## Sc2Rh12P7 in P-6
r²SCAN results
DOS at the Fermi level: 0.59 per eV per atom

## Ti2MoGa in P4/mmm
r²SCAN results
DOS at the Fermi level: 0.58 per eV per atom

## Ba2SrGe6 in Immm
r²SCAN results
DOS at the Fermi level: 0.29 per eV per atom

## La5Pb3P in P63/mcm
r²SCAN results
DOS at the Fermi level: 0.16 per eV per atom

## Ca2Au5Si3 in Cmc21
r²SCAN results
DOS at the Fermi level: 0.33 per eV per atom

## Sc3HfZr4 in Pmm2
r²SCAN results
DOS at the Fermi level: 1.10 per eV per atom

## LaAg8Te6 in R-3
r2SCAN+rVV10 results
DOS at the Fermi level: 0.35 per eV per atom

## Mg6PtBi2 in P-62m
r²SCAN results
DOS at the Fermi level: 0.45 per eV per atom